| compound | symmetry | case | theory | result |
|---|---|---|---|---|
| WTl$_{2}$O$_{4}$ | P$\bar{3}$m1 | - | r2SCAN meta-GGA | V/N 20 Å³/atom |
| TiRu4Si3 | Im-3m | - | r2SCAN meta-GGA | theoretical bandgap energy 0.5 eV |
| Pd$_{9}$S | I4/mmm | no spin | r2SCAN+rVV10 | ΔH$_{f}$ 0.0 eV atom⁻¹ |
| Sn$_{2}$BaTeSe$_{2}$ | P$\bar{3}$m1 | - | r2SCAN+rVV10 | ΔH$_{f}$ -1.0 eV atom⁻¹ |
| Be$_{3}$Rh$_{4}$ | I4/mmm | - | DFT-LDA | modulus of elasticity in shear 131 GPa; modulus of elasticity 335 GPa |
| MgAs$_{2}$O$_{6}$ | P4$_{2}$/mnm | - | HSE06 hybrid DFT | magnetization M 0.0 Bohr magnetons per atom |
| MgCdS2 | Pna21 | - | r2SCAN+rVV10 | V/N 24 Å³/atom |
| Y2Mg7OsAu8Sn9 | Imm2 | - | DFT (PBEsol) | modulus of elasticity in shear 29 GPa; modulus of elasticity 78 GPa |